crystal  system  method  QTAIM atomic charge of N in the ground state [e]  Bader charge difference Δq of N (defective minus pristine crystal) [e]
β-silicon nitride  Rh interstitial defect, charge -1, atom: N with 3 Si at 1.71 to 1.76 Å, 2.9 Å from the defect  r2SCAN meta-GGA  -2.31  0.00